Computed values

With optB88-vdW//r2SCAN+rVV10, we obtain for the reaction Hf(NEtMe)4 → Hf(NEtMe)3* + NEtMe* (opening one of the surface's Si-Si bonds; Hf(NEtMe)4 = tetrakis(ethylmethylamido)hafnium) on Si(100)-(2×1), with one H on each dimer atom (1.18 nm² cell) (remark: r2SCAN+rVV10 missed its lab check on barriers; crowded by its periodic images) a reaction barrier from the adsorbed state of 1.25 eV and a TS energy relative to separated reactants of 0.18 eV. Calculations on the reaction O-H* + (O)2SiHCl* → (O)3SiH* + HCl (later ligand exchange; following O-H* + SiHCl3 → O-SiHCl2* + HCl and then O-H* + O-SiHCl2* → (O)2SiHCl* + HCl; the grafted Si is bonded to two O of the surface) on non-crystalline SiO2 with 4.1 surface OH per nm² (in-plane supercell area 1.45 nm²) with r2SCAN+rVV10 (remark: this method missed its lab check on barriers; may be largely strain; one patch of a glass that a learned potential made) yield an activation barrier of 2.16 eV and an activation energy of the reverse reaction starting from the adsorbed products of 0.41 eV. With r2SCAN+rVV10, we obtain for the reaction C2H2(g) → C2H2* (addition to dangling bonds; one C atom bonds to each site) at the two atoms of one dimer (bare Ge and bare Ge) on Si(001)-(2×1):H surface, apart from the reacting sites (in-plane supercell area 2.36 nm²) (remark: this method missed its lab check on barriers) an energy barrier measured from the adsorbed state of 0.22 eV, a transition state energy with respect to the isolated reactants of -0.30 eV and an activation energy of the reverse reaction of 1.90 eV. Calculations on the reaction N-Ti(NMe2)3* + NH3 → N-Ti(NH2)(NMe2)2* + HNMe2 (co-reactant's ligand exchange; following N-H* + Ti(NMe2)4 → N-Ti(NMe2)3* + HNMe2; the grafted Ti is bonded to one NH of the surface) on β-Si3N4 (0001) surface with NH2 and NH densities of 6.0 and 6.0 nm⁻², respectively (in-plane supercell area 1.50 nm²) with rev-vdW-DF2//r2SCAN+rVV10 (remark: r2SCAN+rVV10 missed its lab check on barriers) yield an energy barrier measured from the adsorbed state of 0.79 eV, a transition state energy with respect to the isolated reactants of 0.47 eV and an activation energy of the reverse reaction starting from the adsorbed products of 0.22 eV.